Within HSE06@PBE, Mg2SiO4 (magnesium orthosilicate) (P-3m1, trigonal) (initial structure: P-3m1) is found to have a calculated E_gap of 6.71 eV. In the lab, Mg2SiO4 (forsterite, Pnma) shows an optical gap of 7.5 eV (single crystal, onset of absorption, possibly excitonic, band gap may be higher, optical transmission).